First-principles data

Calculations on ScInGa2O6 (space group R3) (+2.4% biaxial strain in the (0001) plane) with MACE-MPA-0 (machine-learned potential) yield an energy relative to the unstrained structure of 13.79 meV atom⁻¹ and an average of the two in-plane principal stresses (tension taken as positive) of 8.000 GPa.

With PET-OMat-S (machine-learned potential), we obtain for Ta2NbCo9 (space group P-3m1) (+1.5% uniaxial strain along [11-20]) an energy relative to the unstrained structure of 2.387 meV atom⁻¹ and a stress along the uniaxial loading direction (positive for tension) of 4.165 GPa.

Calculations on ordered Sn<sub>0.25</sub>Si<sub>0.75</sub>O<sub>2</sub> (space group Cmmm, #65) ([100] axis strained uniaxially by -1.2%) with SCAN yield an energy relative to the unstrained structure of 2.244 meV atom⁻¹ and a stress along the uniaxial loading direction (positive for tension) of -6.360 GPa.

With Stillinger-Weber (force field), we obtain for an ultrathin sheet of ordered WSe<sub>1.5</sub>S<sub>0.5</sub> (both in-plane lattice constants changed by +4.8%) an energy relative to the unstrained structure of 60.81 meV atom⁻¹ and an avg. in-plane σ<sub>2D</sub> (tension > 0) of 6.021 N/m.